gas-phase reaction Ru(tBu-amd)2(CO)2 + H2 → RuH(tBu-amd)(CO)2 + HtBu-amd, tBu-amd: N,N'-di-tert-butylacetamidinato
functional: transition-state theory on ωB97M-V//PBE0-D3(BJ)
remark: not checked against measurements; oxidative addition wasn't searched
log10 of the pseudo-first-order rate constant in s⁻¹ at 100 Pa of co-reactant and 200 °C: -12.5
log10 of the pseudo-first-order rate constant in s⁻¹ at 100 Pa of co-reactant and 300 °C: -9.6
log10 of the pseudo-first-order rate constant in s⁻¹ at 100 Pa of co-reactant and 400 °C: -7.6

Nb substituting for W in an isolated 2H-WS₂ monolayer biaxially compressed by 2%
functional: dielectric-dependent range-separated hybrid r2SCAN
remark: depends on the cell's size; such values missed their lab check
charge-state transition level (0/-) referenced to the VBM: 0.90 eV
charge-state transition level (0/-) under the CBM: 2.22 eV
vacuum-referenced (0/-1) charge transition level: -5.46 eV

ZrSi2 (Cmcm), Co on Si's site, the 4c Si site whose nearest neighbor is Si at 2.39 Å
functional: RPBE + defect scattering theory
remark: not checked against measurements; it's magnetic in only some functionals
isotropic average of the dilute-limit defect resistivity per at.%: 49.0 μΩ cm per at.%

the reaction cyclo[C(C)CHCHCHCH]* → CHCHCHCHCC* on Mo(110)
functional: optB88-vdW//rev-vdW-DF2
remark: the same calculation in rev-vdW-DF2 missed its lab check
intrinsic activation energy of the surface step, from the adsorbed reactant: 0.41 eV

α-cristobalite SiO₂(101) with a single-silanol density of 4.9 nm⁻², band of the Si-O stretch of OH bonded to Si (mixed with the bend of OH bonded to Si; motion of the slab's own bonds; 3 modes per cell) at the reacting site before the step O-H* + SiPh(OMe)3 → O-SiPh(OMe)2* + MeOH, cell area 1.6 nm²
functional: DFT-PBEsol
average bond length for the stretching mode: 1.641 Å

wurtzite BeO, Zn substituting for Be
functional: r2SCAN with HSE06 band edges
upper limit of the stable charge-state range: 1 e
lowest value of q among the stable charge states: -2 e

Al(CH₃CH(CH₂)CH₃)F on the Al/Ni-terminated NiAl(110) surface
functional: rev-vdW-DF2
remark: this method missed its lab check
energy of formation from Al(s), CH₄(g), HF(g) and H₂(g): -0.29 eV

ZrB₂ (P6/mmm), glide on (0001) with slip vector 1/3[11-20], interplanar spacing 1.78 Å at the slip plane
functional: LDA on r2SCAN geometries
remark: not checked against measurements
γus (normal and lateral relaxation): 3192 mJ/m²